transition-state theory on optB88-vdW//r2SCAN+rVV10 (no better than guessing on published processes) run on clean W(110) vs. amorphous SiO2 with 4.1 OH/nm², initial uptake of methoxo(methyl)bis(methylcyclopentadienyl)hafnium after the inhibitor acetylacetone (enol) (100 Pa; a layer with a one-molecule gap in each cell wherever it stays), precursor at 10 Pa (remark: r2SCAN+rVV10 missed its lab check on sticking probabilities; first steps on ideal surfaces, not a film's selectivity; one patch of a glass that a learned potential made; the limits are for a further step that takes 1 s or no time; the reference surface relaxed to a lower form; the slab has a lower form; this approach missed its lab check on selectivity; uptake on W(110) may be too low) finished: lower estimate of log10 of the relative uptake rate, W(110) vs. SiO2, at T = 150 °C = -17.1, lower estimate of log10 of the relative uptake rate, W(110) vs. SiO2, at T = 250 °C = -17.9, lower estimate of log10 of the relative uptake rate, W(110) vs. SiO2, at T = 350 °C = -18.3, log10(uptake rate on W(110) / uptake rate on SiO2) at 150 °C, upper limit = 0.0, log10(uptake rate on W(110) / uptake rate on SiO2) at 250 °C, upper limit = -4.9, log10(uptake rate on W(110) / uptake rate on SiO2) at 350 °C, upper limit = -5.2